Calculated properties

Rb2NiSnF6 (#225) was studied in r2SCAN+U shifted to the HSE06 gap, where its direct optical absorption onset E_onset at 10 μm⁻¹ equals 4.70 eV, its direct absorption coefficient at 589 nm equals 0.00 per μm and its limiting efficiency of a 0.5-micrometre-thick solar cell based on the direct absorption spectrum equals 0.0 %.
Within r2SCAN+U shifted to the HSE06 gap, Tl2CdCoF6 (#166) is found to have a direct optical absorption onset E_onset at 10 μm⁻¹ of 5.30 eV, a direct absorption coefficient at 589 nm of 0.00 per μm and a limiting efficiency of a 0.5-micrometre-thick solar cell based on the direct absorption spectrum of 0.0 %.
CsCl-type cesium iodide (#221) was studied in r2SCAN shifted to the HSE06 gap + SOC, where its direct optical absorption onset E_onset at 10 μm⁻¹ equals 5.26 eV, its direct absorption coefficient at 589 nm equals 0.00 per μm and its limiting efficiency of a 0.5-micrometre-thick solar cell based on the direct absorption spectrum equals 0.0 %.
Within r2SCAN+rVV10 shifted to the HSE06 gap, IrSI (#59) is found to have a direct optical absorption onset E_onset at 10 μm⁻¹ of 1.60 eV and a limiting efficiency of a 0.5-micrometre-thick solar cell based on the direct absorption spectrum of 28.1 %.
Within r2SCAN shifted to the HSE06 gap, Ga2SiF6 (#225) is found to have a direct optical absorption onset E_onset at 10 μm⁻¹ of 5.55 eV, a direct absorption coefficient at 589 nm of 0.00 per μm and a limiting efficiency of a 0.5-micrometre-thick solar cell based on the direct absorption spectrum of 0.0 %.
Within r2SCAN shifted to the HSE06 gap, Sr2PtHfO6 (#225) is found to have a direct optical absorption onset E_onset at 10 μm⁻¹ of 5.06 eV, a direct absorption coefficient at 589 nm of 0.00 per μm and a limiting efficiency of a 0.5-micrometre-thick solar cell based on the direct absorption spectrum of 0.1 %.
Within r2SCAN+U shifted to the HSE06 gap, Ba2GdUO6 (#225) is found to have a direct optical absorption onset E_onset at 10 μm⁻¹ of 5.70 eV, a direct absorption coefficient at 589 nm of 0.00 per μm and a limiting efficiency of a 0.5-micrometre-thick solar cell based on the direct absorption spectrum of 0.0 %.
Pt2Sc2O7 (#227) was studied in r2SCAN shifted to the HSE06 gap, where its direct optical absorption onset E_onset at 10 μm⁻¹ equals 4.70 eV, its direct absorption coefficient at 589 nm equals 0.00 per μm and its limiting efficiency of a 0.5-micrometre-thick solar cell based on the direct absorption spectrum equals 0.0 %.
AlNpF6 (Fm-3m) was studied in r2SCAN shifted to the HSE06 gap, where its direct optical absorption onset E_onset at 10 μm⁻¹ equals 5.89 eV, its direct absorption coefficient at 589 nm equals 0.00 per μm and its limiting efficiency of a 0.5-micrometre-thick solar cell based on the direct absorption spectrum equals 0.1 %.
RbLiCuF6 (Imma) was studied in r2SCAN shifted to the HSE06 gap, where its direct optical absorption onset E_onset at 10 μm⁻¹ equals 0.73 eV and its limiting efficiency of a 0.5-micrometre-thick solar cell based on the direct absorption spectrum equals 15.3 %.
Within r2SCAN shifted to the HSE06 gap, Pb4P6N12S (#217) is found to have a direct optical absorption onset E_onset at 10 μm⁻¹ of 4.08 eV, a direct absorption coefficient at 589 nm of 0.00 per μm and a limiting efficiency of a 0.5-micrometre-thick solar cell based on the direct absorption spectrum of 1.0 %.
Ra2YbAmO6 (#225) was studied in r2SCAN shifted to the HSE06 gap, where its direct optical absorption onset E_onset at 10 μm⁻¹ equals 4.28 eV, its direct absorption coefficient at 589 nm equals 0.00 per μm and its limiting efficiency of a 0.5-micrometre-thick solar cell based on the direct absorption spectrum equals 2.7 %.
Sr2FeH6 (#225) was studied in r2SCAN shifted to the HSE06 gap, where its direct optical absorption onset E_onset at 10 μm⁻¹ equals 5.24 eV, its direct absorption coefficient at 589 nm equals 0.00 per μm and its limiting efficiency of a 0.5-micrometre-thick solar cell based on the direct absorption spectrum equals 0.0 %.
Within r2SCAN shifted to the HSE06 gap, Bi2CuRuO6 (#14) is found to have a direct optical absorption onset E_onset at 10 μm⁻¹ of 1.66 eV and a limiting efficiency of a 0.5-micrometre-thick solar cell based on the direct absorption spectrum of 25.7 %.
Rb2NaIrH6 (#225) was studied in r2SCAN shifted to the HSE06 gap + SOC, where its direct optical absorption onset E_onset at 10 μm⁻¹ equals 4.88 eV, its direct absorption coefficient at 589 nm equals 0.00 per μm and its limiting efficiency of a 0.5-micrometre-thick solar cell based on the direct absorption spectrum equals 0.1 %.
TlAlO2 (#227) was studied in r2SCAN shifted to the HSE06 gap, where its direct optical absorption onset E_onset at 10 μm⁻¹ equals 4.29 eV, its direct absorption coefficient at 589 nm equals 0.00 per μm and its limiting efficiency of a 0.5-micrometre-thick solar cell based on the direct absorption spectrum equals 0.5 %.
Ba3Sr5Mo8O24 (#16) was studied in r2SCAN+U shifted to the HSE06 gap, where its direct optical absorption onset E_onset at 10 μm⁻¹ equals 1.64 eV and its limiting efficiency of a 0.5-micrometre-thick solar cell based on the direct absorption spectrum equals 19.5 %.
Rb2NaLuCl6 (#225) was studied in r2SCAN+rVV10 shifted to the HSE06 gap, where its direct optical absorption onset E_onset at 10 μm⁻¹ equals 6.92 eV, its direct absorption coefficient at 589 nm equals 0.00 per μm and its limiting efficiency of a 0.5-micrometre-thick solar cell based on the direct absorption spectrum equals 0.0 %.
Within r2SCAN+rVV10 shifted to the HSE06 gap, Cs2NaDyCl6 (#225) is found to have a direct optical absorption onset E_onset at 10 μm⁻¹ of 6.92 eV, a direct absorption coefficient at 589 nm of 0.00 per μm and a limiting efficiency of a 0.5-micrometre-thick solar cell based on the direct absorption spectrum of 0.0 %.
Cd3Al2Si3O12 (Ia-3d) was studied in r2SCAN shifted to the HSE06 gap, where its direct optical absorption onset E_onset at 10 μm⁻¹ equals 6.33 eV, its direct absorption coefficient at 589 nm equals 0.00 per μm and its limiting efficiency of a 0.5-micrometre-thick solar cell based on the direct absorption spectrum equals 0.0 %.
Within r2SCAN shifted to the HSE06 gap, Ra2LuAmO6 (Fm-3m) is found to have a direct optical absorption onset E_onset at 10 μm⁻¹ of 3.32 eV, a direct absorption coefficient at 589 nm of 0.00 per μm and a limiting efficiency of a 0.5-micrometre-thick solar cell based on the direct absorption spectrum of 2.0 %.
cubic elpasolite Cs2KInCl6 was studied in r2SCAN+rVV10 shifted to the HSE06 gap, where its direct optical absorption onset E_onset at 10 μm⁻¹ equals 6.04 eV, its direct absorption coefficient at 589 nm equals 0.00 per μm and its limiting efficiency of a 0.5-micrometre-thick solar cell based on the direct absorption spectrum equals 0.0 %.
Within r2SCAN shifted to the HSE06 gap, CaPbF6 (calcium hexafluoroplumbate) (#225) is found to have a direct optical absorption onset E_onset at 10 μm⁻¹ of 6.58 eV, a direct absorption coefficient at 589 nm of 0.00 per μm and a limiting efficiency of a 0.5-micrometre-thick solar cell based on the direct absorption spectrum of 0.0 %.
Sr2InTaO6 (#225) was studied in r2SCAN shifted to the HSE06 gap, where its direct optical absorption onset E_onset at 10 μm⁻¹ equals 6.30 eV, its direct absorption coefficient at 589 nm equals 0.00 per μm and its limiting efficiency of a 0.5-micrometre-thick solar cell based on the direct absorption spectrum equals 0.0 %.
Within r2SCAN+U+rVV10 shifted to the HSE06 gap, Rb2PbNiBr6 (#225) is found to have a direct optical absorption onset E_onset at 10 μm⁻¹ of 2.93 eV, a direct absorption coefficient at 589 nm of 0.00 per μm and a limiting efficiency of a 0.5-micrometre-thick solar cell based on the direct absorption spectrum of 6.5 %.
Within r2SCAN+rVV10 shifted to the HSE06 gap, Cs2LiAsBr6 (#225) is found to have a direct optical absorption onset E_onset at 10 μm⁻¹ of 3.49 eV, a direct absorption coefficient at 589 nm of 0.00 per μm and a limiting efficiency of a 0.5-micrometre-thick solar cell based on the direct absorption spectrum of 1.2 %.
LiMn2(PO4)2 (P21) was studied in r2SCAN+U shifted to the HSE06 gap, where its direct optical absorption onset E_onset at 10 μm⁻¹ equals 1.18 eV.
Si(CN2)2 (silicon dicarbodiimide) (#224) was studied in r2SCAN shifted to the HSE06 gap, where its direct optical absorption onset E_onset at 10 μm⁻¹ equals 5.70 eV, its direct absorption coefficient at 589 nm equals 0.00 per μm and its limiting efficiency of a 0.5-micrometre-thick solar cell based on the direct absorption spectrum equals 0.0 %.
CaWBO5 (C2/c) was studied in r2SCAN+U shifted to the HSE06 gap, where its direct optical absorption onset E_onset at 10 μm⁻¹ equals 2.01 eV and its limiting efficiency of a 0.5-micrometre-thick solar cell based on the direct absorption spectrum equals 22.0 %.
NaLi3Zn4F12 (Im-3) was studied in r2SCAN shifted to the HSE06 gap, where its direct optical absorption onset E_onset at 10 μm⁻¹ equals 8.53 eV, its direct absorption coefficient at 589 nm equals 0.00 per μm and its limiting efficiency of a 0.5-micrometre-thick solar cell based on the direct absorption spectrum equals 0.0 %.
SrAg(CO3)2 (C2/c) was studied in r2SCAN shifted to the HSE06 gap, where its direct optical absorption onset E_onset at 10 μm⁻¹ equals 1.49 eV and its limiting efficiency of a 0.5-micrometre-thick solar cell based on the direct absorption spectrum equals 29.4 %.
K4LaNp3O12 (#229) was studied in r2SCAN shifted to the HSE06 gap, where its direct optical absorption onset E_onset at 10 μm⁻¹ equals 3.10 eV, its direct absorption coefficient at 589 nm equals 0.00 per μm and its limiting efficiency of a 0.5-micrometre-thick solar cell based on the direct absorption spectrum equals 5.5 %.